According to HSE06@PBE, neutral Va_O (site 3 of 3) in a sheet of ZrHfO₃Te (supercell size: 24 atoms) has a computed gap between filled and empty levels of 1.164 eV.
According to DFT (PBEsol), a sheet of Bi₃SbSe₃Te₃ has a computed band gap of 0.82 eV.
At the DFT (PBEsol) level, the (10-10) surface of TiTaC2 in R-3m (5.4 Å film) shows a surface energy of 4.17 J/m2.
According to PBE+rVV10L, C40 NbGe₂ (remark: doubtful: it includes the strain energy of another functional's geometry) has an energy of formation of -0.40 eV/atom. Measurements on it find a formation enthalpy of -0.301 eV/atom (hexagonal, 298 K, derived from disproportionation temperature and thermodynamic data).
At the DFT (PBEsol) level, CoTe₂ (010) in Pnnm (d_slab = 15.5 Å) shows a mean distance to the nearest neighbour of 2.484 Å, a distance between the film's outermost nuclei of 14.29 Å and a shortest distance between two atoms of 2.391 Å.
According to DFT (PBE), Ca₂NCl in P-3m1 has a lattice constant a of 3.622 Å, a lattice constant c of 6.899 Å, a density of 2.747 g/cm³, a mean distance to the nearest neighbour of 2.588 Å and a shortest distance between two atoms of 2.441 Å.
According to DFT (LDA), Ge₂N₂O in Cmc2₁ (remark: doubtful: it includes the strain energy of another functional's geometry) has an energy of formation of -0.82 eV/atom.
According to SevenNet-0 (machine-learned potential), SnGe₂O₆ in C2 has an elastic Debye temperature of 261.2 K.